Simulation summary

1. BeB2O4 in Pna21, (100) surface: DFT (r2SCAN) γ_surf 1.4 J/m²
2. TiW7 in P4/mmm, (100) surface: DFT (r2SCAN) γ_surf 3.4 J/m²
3. NaRaP(001) in Pnma, #62: DFT (r2SCAN) γ_surf 0.5 J/m²
4. CsCl-type caesium iodide(221): DFT (r2SCAN) γ_surf 0.2 J/m²
5. (NO2)Cu2F5(010) in C2/c, #15: r²SCAN+rVV10 γ_surf 0.7 J/m²
6. Mg19P2N10Te(10-10) in P6_3/mmc, #194: DFT (r2SCAN) γ_surf 1.1 J/m²
7. Cu2NiCl6 in C2/m, (10-1) surface: r²SCAN+U γ_surf 0.1 J/m²
8. Li6Cu5AuAs2OCl2(001) in P4/mmm, #123: DFT (r2SCAN) γ_surf 0.3 J/m²
9. pyrite-type copper disulphide(100): r²SCAN+rVV10 γ_surf 0.5 J/m²
10. Cs3K7BaSb4(11-20) in R3m, #160: DFT (r2SCAN) γ_surf 0.3 J/m²
11. NbWFe4(20-23) in P6_3mc, #186: DFT (r2SCAN) γ_surf 2.9 J/m²
12. Co2Pd(01-11) in P-3m1, #164: DFT (r2SCAN) γ_surf 1.6 J/m²
13. Bi5Mn7O18(01-1) in P-1, #2: DFT (r2SCAN) γ_surf 0.4 J/m²
14. PaSc3OsPt3Sb4 in R3m, (02-21) surface: DFT (r2SCAN) γ_surf 1.4 J/m²
15. BaCdPF(201) in P4/nmm, #129: DFT (r2SCAN) γ_surf 0.7 J/m²
16. perovskite LaNiO3(11-20) in R-3c, #167: DFT (r2SCAN) γ_surf 1.3 J/m²
17. rock-salt stannous sulfide(311): r²SCAN+rVV10 γ_surf 0.4 J/m²
18. Cs2NaMo3O9F3 in R3, (01-12) surface: r²SCAN+rVV10 γ_surf 0.5 J/m²
19. ScZrFe4(110) in F-43m, #216: DFT (r2SCAN) γ_surf 2.4 J/m²
20. wurtzite-derived Mg2SbN3 in Cmc21, (001) surface: DFT (r2SCAN) (remark: may be polar) γ_surf 1.7 J/m²
21. Cs12TiPb5Sn3S4(001) in P1, #1: r²SCAN+rVV10 (remark: may be polar) γ_surf 0.2 J/m²
22. CrTa2O7(001) in I-4m2, #119: DFT (r2SCAN) γ_surf 0.7 J/m²
23. Ti3W2B4C3 in P-6m2, (10-10) surface: DFT (r2SCAN) γ_surf 3.5 J/m²
24. Ti8C(311) in Fm-3m, #225: DFT (r2SCAN) γ_surf 2.1 J/m²